Compound & Space group & Theory & Theoretical band gap [eV] \\
\hline
LaO$_{6}$Sc$_{2}$Y & Pmc2$_{1}$, #26 & HSE06 & 6.05 \\
F$_{3}$GaZn & R-3c, #167 & r2SCAN & 3.99 \\